formula & symmetry & functional & highest phonon at Γ with LO-TO splitting [cm⁻¹] & LO phonon at Γ [cm⁻¹] & lab value \\
\hline
TlCl & Pm-3m & HSEsol & 165 & 165 & zone-centre LO phonon 158 cm⁻¹ (infrared reflectivity oscillator fit) \\